Computed values

Compound	Method	Remark	net QTAIM charge on the adsorbate [e]	Work-function difference between the surface with and without the adsorbate, one adsorbate per 1.16 nm² [eV]	Highest harmonic vibrational frequency of the adsorbate [cm⁻¹]
SiC(CH3)(NCH3)2 on (010)-oriented NiSi with a mixed Ni/Si terminating layer (crystal axes chosen so that b < a < c)	rev-vdW-DF2	the surface itself rearranges; a pose that displaces a surface atom is lower	-1.07	-0.95	3018